Computed values

- Mg5Zn3O8 in I4/mmm: r2SCAN meta-GGA calculated maximum gap around the Fermi energy 2.779 eV, calculated highest occupied to lowest unoccupied eigenvalue gap 2.779 eV
- HfZrCS in P-3m1, neutral Hf vacancy (V(Hf)), cell size N_atoms = 32: HSE06 hybrid DFT DOS within ~0.4 eV of EF 0.208 states/eV per atom